We ran r2SCAN+rVV10 on 3R-NbSe2 in R3m and found that its states at the Fermi level per eV per atom of its element (Nb 4d) is 0.82 and its states at the Fermi level per eV per atom of its element (Se 4p) is 0.10.
When Ag3Ge5P6 in I-43m is calculated with HSE06 hybrid DFT, the calculated band gap is 0.93 eV. In the lab, it shows a band gap of 0.76 eV (single crystal, p-type).
When the La-Ni-Sn compound La3NiSn7 in Amm2 is calculated with r2SCAN meta-GGA, the electrons per atom (filled shells, La 5d) is 2.3, the band centre from the Fermi level (filled shells, La 5d) is -2.32 eV, the electrons per atom (filled shells, La 4f) is 0.2, the band centre from the Fermi level (filled shells, La 4f) is -1.42 eV, the electrons per atom (filled shells, Ni 3d) is 8.9 and the band centre from the Fermi level (filled shells, Ni 3d) is -2.11 eV.
When C16H22La2O14P4 in P-1 is calculated with r2SCAN+rVV10, the bulk over shear modulus is 2.26, the longitudinal sound speed is 4.75 km/s, the transverse sound speed is 2.51 km/s, the mean sound speed is 2.80 km/s, the Debye temperature is 386 K and the minimum lattice thermal conductivity is 1.2 W/(m K).
We ran r2SCAN meta-GGA on Tb5Dy3N8 (terbium dysprosium nitride) in R-3m (remark: 4f levels left out) and found that its calculated band gap is 0.33 eV.
We ran r2SCAN meta-GGA on the Ta-Mo-Ga compound TaMoGa in I4mm and found that its interband ε2 (3 eV) is 22 and its interband ε2 (5 eV) is 14.
We ran r2SCAN meta-GGA on CaRh2B2 (calcium rhodium boride) in Fddd and found that its bulk modulus is 162 GPa.
We ran r2SCAN meta-GGA on the Ba-Y-Ni-Ga compound BaY2Ni4Ga2 in C2/m and found that its interband ε2 (0.5 eV) is 78, its interband ε2 (0.75 eV) is 42, its interband ε2 (1 eV) is 30, its interband ε2 (1.25 eV) is 23, its interband ε2 (1.5 eV) is 19 and its interband ε2 (2 eV) is 16.
We ran HSE06 hybrid DFT on BiCuO2 in Immm and found that its calculated least direct gap is 1.70 eV, its calculated band gap with spin-orbit coupling is 1.56 eV and its calculated least direct gap with spin-orbit coupling is 1.62 eV.
We ran r2SCAN+rVV10 on C22H22N2O6 in P-1 and found that its mean Bader basin volume (C) is 8.9 Å³, its mean Bader basin volume (H) is 5.5 Å³, its mean Bader basin volume (O) is 17.6 Å³ and its mean Bader basin volume (N) is 13.2 Å³.
We ran r2SCAN+rVV10 on FrPtP (francium platinum phosphide) in P21/c and found that its permittivity at 633 nm (ε1) is 3.7 and its permittivity at 633 nm (ε2) is 8.9.
When the Sr-Mg-Ag compound Sr2Mg3Ag in R-3m is calculated with r2SCAN meta-GGA, the reflectance (450 nm) is 68 %, the reflectance (550 nm) is 80 %, the reflectance (633 nm) is 80 % and the reflectance (650 nm) is 80 %.
When AgSeF6 in Fm-3m is calculated with r2SCAN meta-GGA, the electrons per atom (filled shells, Ag 4d) is 9.6, the band centre from the Fermi level (filled shells, Ag 4d) is -1.97 eV, the electrons per atom (filled shells, Se 4p) is 1.5, the band centre from the Fermi level (filled shells, Se 4p) is -8.16 eV, the electrons per atom (filled shells, F 2p) is 5.4 and the band centre from the Fermi level (filled shells, F 2p) is -4.63 eV.
When Na2MoO4 in Fddd is calculated with r2SCAN meta-GGA, the bulk over shear modulus is 2.57, the longitudinal sound speed is 4.21 km/s, the transverse sound speed is 2.13 km/s, the mean sound speed is 2.39 km/s, the Debye temperature is 289 K and the minimum lattice thermal conductivity is 0.78 W/(m K).
When the Pr-Ni-In compound PrNiIn in P-62m is calculated with r2SCAN meta-GGA, the interband ε2 (3 eV) is 13 and the interband ε2 (5 eV) is 5.9.
When the La-Co-Rh-Ga compound LaCoRh2Ga4 in R-3m is calculated with r2SCAN meta-GGA, the states at the Fermi level per eV per atom of its element (La 5d) is 0.67, the states at the Fermi level per eV per atom of its element (La 4f) is 0.078, the states at the Fermi level per eV per atom of its element (Co 3d) is 0.72, the states at the Fermi level per eV per atom of its element (Rh 4d) is 0.40, the states at the Fermi level per eV per atom of its element (Ga 4s) is 0.019 and the states at the Fermi level per eV per atom of its element (Ga 4p) is 0.23.
When AcVO3 in Imma is calculated with r2SCAN+U shifted to the HSE06 gap, the refractive index at long wavelengths is 2.27, the electronic permittivity is 5.13, the refractive index at 589 nm is 2.42, the birefringence at long wavelengths is 0.199, the birefringence at 589 nm is 0.368 and the onset of direct absorption at 1 per μm is 2.70 eV.
When hexagonal La2O2S in P-3m1 is calculated with r2SCAN meta-GGA, the field gradient Vzz (La) is -0.081 ×10²¹ V/m², the field gradient's asymmetry (La) is 0.00, the quadrupole coupling size (La) is 0.405 MHz, the highest NQR line (La) is 0.087 MHz, the field gradient Vzz (O) is -1.05 ×10²¹ V/m² and the field gradient's asymmetry (O) is 0.00.
We ran r2SCAN meta-GGA on ScCrN2 (scandium chromium nitride) in R-3m and found that its bulk modulus is 238 GPa.
When Ta3Te4 (tantalum telluride) in C2/m is calculated with r2SCAN meta-GGA, the mean Bader basin volume (Ta) is 16.7 Å³ and the mean Bader basin volume (Te) is 29.7 Å³.
When TeSe in I4/m is calculated with r2SCAN+rVV10, the nearest neighbours (Te–Se) is 2.67 Å.
When Hf6Zr3O (hafnium zirconium oxide) in Cmc21 is calculated with r2SCAN meta-GGA, the formation energy is -0.60 eV/atom.
We ran r2SCAN meta-GGA on Ni3InGe2 (nickel indium germanide) in P6/mmm and found that its width of hyperbolic range is 0.00 eV and its mean interband ε2 from 800 to 2500 nm is 35.
We ran r2SCAN meta-GGA on LiBi2PdO6 (lithium bismuth palladium oxide) in R3 and found that its hole mass (in the ab plane) is 7.4 m_e and its hole mass (along c) is 17 m_e.
When the Co-Ir compound CoIr in P-6m2 is calculated with r2SCAN meta-GGA, the mean Bader basin volume (Co) is 10.3 Å³ and the mean Bader basin volume (Ir) is 15.5 Å³.
We ran r2SCAN+U+rVV10 on RbCaMn2I8 (rubidium calcium manganese iodide) in P-3 and found that its volume is 41.2 Å³/atom.
When Ca2PdCu in Fm-3m is calculated with r2SCAN meta-GGA, the mean Bader basin volume (Ca) is 14.1 Å³, the mean Bader basin volume (Pd) is 32.5 Å³ and the mean Bader basin volume (Cu) is 26.5 Å³.
We ran r2SCAN+U on CaLa9Cr5Ti5O30 in P1 and found that its effective density of valence states at 300 K is 2.8e+20 per cm³, its distance to the next valence band of its spin is 0.03 eV and its distance to the valence top of the other spin is 0.02 eV.
When the Pd-Cu-Au compound Pd5Cu2Au4 in C2/m is calculated with r2SCAN meta-GGA, the resistivity times mean free path along worst axis is 19.0 ×10⁻¹⁶ Ω m².
We ran r2SCAN+rVV10 on SbSeS5 in P1 and found that its electron mass (at 4° from a) is 0.57 m_e, its electron mass (at 15° from c) is 0.70 m_e and its electron mass (at 8° from the normal to the ac plane) is 12 m_e.
We ran r2SCAN meta-GGA on the Ba-Mg-Au-Al compound Ba2MgAu6Al in R-3m and found that its formation energy is -0.64 eV/atom.
When CoS in C2/m is calculated with r2SCAN+rVV10, the quadrupole coupling size (S) is 1.31 MHz and the highest NQR line (S) is 0.660 MHz.